crystal & symmetry & method & result \\
\hline
C$_{26}$H$_{8}$Br$_{2}$F$_{14}$N$_{2}$O$_{4}$ & P$\bar{1}$ & HSE06+D3(BJ) & conduction-band effective mass 3.30 m0 \\
AsTe & Cmcm & rev-vdW-DF2 & density of electronic states g(E) within roughly 0.2 eV on either side of the Fermi level 0.482 states/eV per atom \\